First-principles data

DFT-LDA run on ZrSn2S3Se3 in P3m1, +1% biaxial strain in the (0001) plane, other dimensions held finished: energy difference ΔE with respect to the unstrained lattice = 2.102 meV atom⁻¹, half-trace of the in-plane stress tensor (compression negative) = 1.496 GPa
MS-B86bl run on scheelite scandium vanadate, under biaxial strain of +0.75% in the (001) plane finished: energy difference ΔE with respect to the unstrained lattice = 0.893 meV atom⁻¹, half-trace of the in-plane stress tensor (compression negative) = 2.345 GPa
r2SCAN+D3(BJ)-ATM+SOC run on Hf2GeN4 in I-42d, no. 122, -1.2% axial strain in the [001] direction finished: energy difference ΔE with respect to the unstrained lattice = 1.508 meV atom⁻¹, uniaxial stress (tension positive) = -3.228 GPa
DFT (PBEsol) run on kesterite Ag2ZnSiS4, +0.8% axial strain in the [110] direction finished: energy difference ΔE with respect to the unstrained lattice = 0.271 meV atom⁻¹, uniaxial stress (tension positive) = 0.539 GPa
PET-OMat-S (machine-learned potential) run on BeZnS2 in P-4m2, no. 115, under biaxial strain of -1.5% in the (001) plane finished: energy difference ΔE with respect to the unstrained lattice = 2.963 meV atom⁻¹, half-trace of the in-plane stress tensor (compression negative) = -1.867 GPa
B3LYP run on CsKPdGe2 in P-6m2, no. 187, under biaxial strain of +1% in the (10-10) plane finished: energy difference ΔE with respect to the unstrained lattice = 1.805 meV atom⁻¹, half-trace of the in-plane stress tensor (compression negative) = 0.621 GPa
DFT (PBEsol) run on CuPt-type In0.5Al0.5P, -1% axial strain in the [0001] direction finished: energy difference ΔE with respect to the unstrained lattice = 0.926 meV atom⁻¹, uniaxial stress (tension positive) = -1.249 GPa
r2SCAN meta-GGA run on bismuth sulfide in R-3c, no. 167, +1.6% axial strain in the [0001] direction finished: energy difference ΔE with respect to the unstrained lattice = 0.625 meV atom⁻¹, uniaxial stress (tension positive) = 0.461 GPa
SCAN+rVV10 run on Ga2S3 in Imm2, +0.5% biaxial strain in the (001) plane finished: energy difference ΔE with respect to the unstrained lattice = 0.259 meV atom⁻¹, half-trace of the in-plane stress tensor (compression negative) = 0.348 GPa
MS1 run on wurtzite cadmium telluride in P6_3mc, no. 186, +1.5% biaxial strain in (11-20), no Poisson relaxation finished: energy difference ΔE with respect to the unstrained lattice = 3.561 meV atom⁻¹, half-trace of the in-plane stress tensor (compression negative) = 1.242 GPa
AM05 run on Ag2SiS3 in Cc, -3% uniaxial strain along [010] finished: energy difference ΔE with respect to the unstrained lattice = 3.454 meV atom⁻¹, uniaxial stress (tension positive) = -1.699 GPa
r2SCAN meta-GGA run on B2AsN in P-4m2, no. 115, +1.5% biaxial strain in (001), no Poisson relaxation finished: energy difference ΔE with respect to the unstrained lattice = 6.411 meV atom⁻¹, half-trace of the in-plane stress tensor (compression negative) = 6.955 GPa
optPBE-vdW run on chalcopyrite-type zinc tin antimonide, under biaxial strain of +1.2% in the (001) plane finished: energy difference ΔE with respect to the unstrained lattice = 1.503 meV atom⁻¹, half-trace of the in-plane stress tensor (compression negative) = 0.653 GPa
DFT (PBEsol) run on RbKBr2F2 in Cmcm, +1.5% biaxial strain in the (100) plane finished: energy difference ΔE with respect to the unstrained lattice = 1.796 meV atom⁻¹, half-trace of the in-plane stress tensor (compression negative) = 0.740 GPa
r2SCAN meta-GGA run on In3GaSeS3 in Pm, -3% biaxial strain in the (001) plane, other dimensions held finished: energy difference ΔE with respect to the unstrained lattice = 9.395 meV atom⁻¹, half-trace of the in-plane stress tensor (compression negative) = -2.195 GPa
PET-OMat-S (machine-learned potential) run on CeCuGe in P6_3/mmc, no. 194, under biaxial strain of +1.6% in the (0001) plane finished: energy difference ΔE with respect to the unstrained lattice = 3.755 meV atom⁻¹, half-trace of the in-plane stress tensor (compression negative) = 1.808 GPa